Simulation summary

[HSE06] Au4K2AsPSe8 (P222) (remark: doubtful: it includes the strain energy of another functional's geometry): mixing enthalpy with respect to I222 KAu2PSe4 and I222 KAu2AsSe4 = 0.134 meV/atom